DFT results

- GdTaO4 (space group P2/c), (010) surface, 10.9 Å film: PBEsol+SOC electron affinity 4.3 eV